{"formula": "non-crystalline InGaZnO4", "case": "Zn atom (neighbours O at 1.93, 1.94 and 1.94 Å; H at 1.66 Å; nearest metal Zn at 2.80 Å; 1.66 Å from the defect) at an O vacancy with one H 2.4 Å away (charge -1; as H on metal; the missing O was bonded to 3 In and 1 Ga; the metals nearest to the vacant site are Ga at 1.4 Å, In at 1.9 Å, In at 2.1 Å, In at 2.5 Å and Ga at 3.4 Å)", "xc": "HSE06 on r2SCAN geometries", "remark": "such values missed their lab check; a learned potential made the glass; it may ionize in a larger cell; metals trap two of the electrons, and in HSE06 such forms are almost never as stable as charge +1", "C_Q (e²qQ/h) of ⁶⁷Zn [MHz]": -12.9, "ηQ": 0.84}
{"formula": "the aqueous cleavage of the Si-H bond of SiH(GeH3)2-H (a cluster model of SiGe) by OH⁻ with N(CH3)4⁺", "case": "3 further explicit waters, etchant at 1 mol/L, its parts already together, associative path", "xc": "ωB97M-V/SMD//B3LYP-D4", "remark": "this method missed its lab check; no saddle was found, so a constrained structure stands in for it", "electronic energy of TS2 (Si-H bond cleavage) relative to the separated reactants [kJ mol⁻¹]": 12.6}
{"formula": "zincite (zinc oxide)", "case": "Ga_Zn-N_O pair, charge 0, Cs symmetry, local vibrational mode: the 2nd highest of 4", "xc": "DFT-r2SCAN", "remark": "may lie within the host's longitudinal optical band", "fraction of the mode's kinetic energy localized on the defect's N atom": 0.78, "mode KE fraction on one Zn at 1.94 Å from defect N (higher of 2 values)": 0.03, "kinetic energy fraction of the mode localized on the smaller contributor of the 2 Zn neighbors at 1.94 Å from the defect N": 0.03, "inclination to the c axis of the motion of the nitrogen atom in the defect [°]": 88}
{"formula": "Mo3Al intermetallic", "sg": "No. 223", "case": "bismuth-for-aluminum substitution", "xc": "PBEsol on r2SCAN geometries", "remark": "not checked against measurements", "solution energy of Bi relative to bulk Bi and bulk Al [eV]": 2.71}
{"formula": "a-Ga-Zn-O (cation ratio Ga:Zn = 1:5)", "case": "nearest metal to an H on metal at an O vacancy holding one H (charge +1)", "xc": "LAK on r2SCAN geometries", "remark": "such values missed their lab check; a learned potential made the glass; some sites include a lasting rearrangement of the glass", "largest magnitude of the ⁷¹Ga quadrupole coupling constant C_Q over 10 sites where the metal is Ga [MHz]": 29.0, "standard deviation (1σ) of the magnitude of the ⁷¹Ga quadrupolar coupling constant C_Q over 10 sites where that atom is Ga [MHz]": 7.2}
{"formula": "niobium", "sg": "Im-3m", "case": "diffusion of interstitial Ag", "xc": "DFT-r2SCAN", "net Bader charge of the Ag atom in the transition state [e]": -1.19, "local magnetic moment on Ag in the transition state [μB]": 0, "saddle-point relaxation volume [Å^3]": 27.2, "nearest silver-niobium distance at the transition state [Å]": 2.45}
{"formula": "amorphous In-Zn oxide (In:Zn = 5:1)", "case": "O atom (neighbours Zn at 2.01 Å (which has 4 O), In at 2.04 Å (6 O), Zn at 2.07 Å (4 O), In at 2.11 Å (6 O)), defect-free, quenched sample 6, 1 eV broadening, energy scale calibrated to ZnO's measured peak", "xc": "r2SCAN with a full core hole", "remark": "such values missed their lab check; a learned potential made the glass", "O K-edge absorption onset at a cross section of 0.25 Mb [eV]": 531.84, "centre of gravity of the oxygen K-edge X-ray absorption spectrum over 528–548 eV [eV]": 538.47, "O K-edge XANES peak energy (peak 1 of 3) [eV]": 533.4, "O K-edge NEXAFS peak energy (2nd peak out of 3) [eV]": 535.9, "O K-edge XANES peak position (peak 3 of 3) [eV]": 539.3}
{"formula": "w-aluminum nitride", "case": "Hf_Al-Si_Al pair, charge +1, spin 1/2, about C1 symmetry, nucleus: Al with 4 N at 1.87 to 1.95 Å, 3.26 Å from the atom with the most spin", "xc": "DFT-HSE06", "remark": "sensitive to the k-mesh; rough, as it's sensitive to the k-mesh; the isotropic part lacks core polarization", "a_iso(²⁷Al) [MHz]": 13.5, "²⁷Al dipolar hyperfine coupling b (A∥ = a_iso + 2b) [MHz]": 1.25}
{"formula": "the gas-phase ion-pair formation e⁻ + LaEt2(OH) → LaEt(OH)⁺ (rearranged) + C2H5⁻ + e⁻", "xc": "B2GP-PLYP-D3(BJ)//ωB97X-D3(BJ)", "remark": "not checked against measurements", "thermodynamic energy threshold E_thr at 0 K [eV]": 7.67}
{"formula": "alpha-aluminum oxide", "case": "N_O-Zn_Al pair, charge -1, spin 1/2, about C1 symmetry, nucleus: Al with 5 O at 1.89 to 1.95 Å and 1 N at 1.94 Å, 1.94 Å from the atom with the most spin", "xc": "DFT-HSE06", "remark": "the isotropic part lacks core polarization", "a_iso(²⁷Al) [MHz]": -17.6, "²⁷Al dipolar hyperfine coupling b (A∥ = a_iso + 2b) [MHz]": 1.17}
{"formula": "a-Ga-Zn-O (cation ratio Ga:Zn = 1:1)", "case": "Ga atom (bonded to 4 O; 3.64 Å from the defect) at interstitial H (charge -1; as H on metal; nearest metals Zn at 1.6 Å, Zn at 1.7 Å, Ga at 2.8 Å, Ga at 3.3 Å and Zn at 3.4 Å)", "xc": "LAK on r2SCAN geometries", "remark": "such values missed their lab check; a learned potential made the glass; usually not the lowest form at this charge; includes a lasting rearrangement of the glass; the sign means little, as η is near 1", "⁷¹Ga NMR quadrupolar coupling parameter C_Q [MHz]": -12.7}
{"formula": "Si(111) with a single fluorine atom chemisorbed on each first-layer silicon atom", "case": "etch step (*Si)2SiF2 + Br2(g) → (*Si)SiBrF2 + *SiBr (Br2 breaking the Si-Si back bond; once the site has reacted with 1 F2), simulation box with 1.15 nm² in-plane area", "xc": "HSE06-D3(BJ)//r2SCAN+rVV10", "remark": "r2SCAN+rVV10 missed its lab check on barriers; a lower path may exist; an adsorbed atom starts beneath the surface", "ΔE‡ relative to the adsorbed reactants [eV]": 0.88, "barrier height relative to the separated reactants [eV]": 0.63, "effective activation energy Ea,eff (greatest rise from any state to any later state) [eV]": 0.88}
{"formula": "zinc-blende ZnS", "case": "V_Zn, total spin moment of 0 μB in the 0 charge state and 1 μB in the -1 charge state", "xc": "HISS", "remark": "one charge is never the lowest (negative U); one vibration describes it poorly; such barriers missed their lab check, and real ones can be far lower", "Eb,n (classical, CC diagram, q = 0 before capture) [eV]": 0.00}
{"formula": "cobalt", "sg": "Fm-3m", "case": "[010] step on the (100) surface, no reconstruction, monolayer-high, from the (501) vicinal surface with 8.7 Å wide terraces", "xc": "LDA on rescaled PBEsol geometries", "remark": "the same calculation in r2SCAN+rVV10 missed its lab check", "ledge formation energy per edge repeat unit [meV]": 417, "step energy per unit length [meV/Å]": 121.6}
{"formula": "W(110) (clean surface)", "case": "C atom (in C5H7O2; bonded to H and 2 C, and to W of the surface) of the adsorbed product of the step Cu(acac)2 → Cu(acac)* + acac*, θ = 0.88 nm⁻²", "xc": "RPBE ΔSCF on r2SCAN+rVV10 geometries", "remark": "not checked against measurements; the product may have lower forms", "shift in C 1s core ionisation energy (binding energy plus adsorbate-free surface work function) relative to carbon attached to 4 H in CH4 gas [eV]": -1.96}
{"formula": "glassy GeO2", "case": "one N2 molecule, at one cell's bottleneck, in a ring of 7 Ge and 7 O atoms, centred 2.38 Å from the nearest atom of the undisturbed glass, closest contact N to O 2.70 Å", "xc": "r2SCAN+rVV10", "remark": "a learned potential made the glass", "length of the diffusive jump over the energy barrier [Å]": 5.8, "maximum host-atom displacement between the endpoints of the migration step [Å]": 0.1, "energy barrier for that single jump from its higher-energy side at coarser settings [eV]": 0.63, "hopping barrier for that one jump from its deeper minimum, using coarser settings [eV]": 0.69}
{"formula": "amorphous InGaZnO_x (In/Ga/Zn molar ratio 1/3/6)", "case": "In atom (neighbours O at 2.08, 2.10 and 2.14 Å; nearest metal Zn at 2.96 Å; 3.41 Å from the defect) with the most spin in its sphere at an O vacancy holding one H (charge 0; as H on metal; the missing O was bonded to 4 Zn; nearest metals Zn at 1.8 Å, Zn at 2.2 Å, Zn at 2.8 Å, Zn at 2.9 Å and In at 3.4 Å)", "xc": "HSE06 on r2SCAN geometries", "remark": "a learned potential made the glass; it may ionize in a larger cell; this form is never the stable one in HSE06", "site-projected s spin magnetisation (PAW sphere) [electrons]": 0.239, "spin-up minus spin-down p occupancy of the atom's PAW sphere [electrons]": 0.053, "on-site d spin population (PAW sphere) [electrons]": 0.005}
{"formula": "tantalum nitride", "sg": "Fm-3m", "case": "unsupported (100) film with a thickness of 0.22 nm, made, 1 monolayer, 300 K, transport along [001]", "xc": "RPBE on rescaled r2SCAN geometries", "remark": "not checked against measurements", "Sharvin conductance per unit width with EF shifted by -0.2 eV [G₀/nm]": 4.10, "Sharvin conductance per unit width with EF shifted by -0.1 eV [G₀/nm]": 4.31, "Sharvin conductance per unit width with EF shifted by +0.1 eV [G₀/nm]": 4.97, "Sharvin conductance per unit width with EF shifted by +0.2 eV [G₀/nm]": 5.27}
{"formula": "HF/H3O⁺ etching of the Si-H bond of the SiH2(GeH3)-H cluster (model for SiGe) in water", "case": "direct mechanism with no adduct intermediate, 3 additional explicit waters, preformed etchant complex at 1 mol/L", "xc": "PBE0-D3(BJ)/SMD//B3LYP-D4", "remark": "this method missed its lab check", "Δ‡G at 25 °C (greatest increase from the reactants or any preceding local minimum) [kJ mol⁻¹]": 94.3, "common logarithm of the transition-state theory (TST) rate per bond per second with 1 molar pre-associated etchant at 25 °C": -3.7}
{"formula": "wurtzite GaN", "sg": "P63mc", "case": "interstitial Ir, charge 0, spin 1/2, about Cs symmetry, nucleus: N with 4 Ga at 1.91 to 2.06 Å and 1 Ir at 2.44 Å, 2.44 Å from the atom with the most spin", "xc": "DFT-HSE06", "site-projected net spin of p character (PAW sphere) [electrons]": 0.031}
{"formula": "Ti-on-Si substitutional center near the interface of SiO2 with the polar basal planes of 4H-SiC", "case": "in 4H-SiC at a depth of 1.3 Å from its C-face (000-1) interface with SiO2 (no. 2), 4 C in the site's first shell", "xc": "DFT-HSE06", "remark": "one site in one model", "total spin magnetization in charge state +1 [μB]": 1, "shortest bond length of the Ti atom, to C, charge state +1 [Å]": 1.973, "atomic charge of Ti in the intrinsic atomic orbital basis, charge state +1 [e]": 1.25, "maximum on-site spin moment from Hirshfeld partitioning, on C, charge state +1 [μB]": 0.31}
{"formula": "SiHI3(ads) on HfSi(210) (Si-term., b < c < a)", "xc": "rev-vdW-DF2", "remark": "an adsorbate has partly split; some starts fell apart, so it may be short-lived", "ΔE_ZPE upon adsorption [eV]": -0.02, "net charge of the adsorbed species by Bader analysis [e]": -0.93, "ΔWF on adsorption, 1.07 nm² per adsorbate [eV]": 0.06, "highest harmonic vibrational frequency of the adsorbate [cm^-1]": 2056}
{"formula": "gaseous Al(CF3)Cl", "case": "name: chloro(trifluoromethyl)aluminium", "xc": "binary-encounter-Bethe (BEB) theory on G0W0 levels//ωB97X-D3(BJ)", "remark": "not checked against measurements", "electron-impact total ionization cross section (TICS) at 70 eV [Å²]": 10.9, "electron-impact total ionization cross section (TICS) at 100 eV [Å²]": 10.9, "electron-impact total ionization cross section (TICS) at 200 eV [Å²]": 9.21, "electron-impact total ionization cross section (TICS) at 500 eV [Å²]": 5.71, "electron-impact total ionization cross section (TICS) at 1000 eV [Å²]": 3.55}
{"formula": "Tb-doped, O-deficient tetragonal Hf0.5Zr0.5O2 (P42/nmc) with Tb on 6.25% of cation sites and compensating vacancies on 1.56% of O sites", "case": "no applied stress, one SQS realization with cell contents Hf15Zr15Tb2O63", "xc": "DFT-PBEsol", "remark": "not checked against measurements; 4f levels left out", "calculated band gap (counting any defect levels) [eV]": 4.11}